DFT results

| Compound | Space group | Case | Theory | Remark | Result |
|---|---|---|---|---|---|
| Si | - | V_Si-Li_i associate, ground-state configuration in each charge state | HSE06 | the spin is unsure | lowest principal value of the elastic dipole (positive if it expands the crystal) (charge +1, Fermi level at the valence band top) -4.2 eV; middle principal value of the elastic dipole (positive if it expands the crystal) (charge +1, Fermi level at the valence band top) 6.9 eV; highest principal value of the elastic dipole (positive if it expands the crystal) (charge +1, Fermi level at the valence band top) 6.9 eV |
| o-HfO2 | Pca21 | La_Hf-V_O associate, ground-state configuration in each charge state | HSE06 | not checked against measurements | lowest principal value of the elastic dipole (positive if it expands the crystal) (charge -1, Fermi level at the valence band top) 9.5 eV; middle principal value of the elastic dipole (positive if it expands the crystal) (charge -1, Fermi level at the valence band top) 14.8 eV; highest principal value of the elastic dipole (positive if it expands the crystal) (charge -1, Fermi level at the valence band top) 17.6 eV |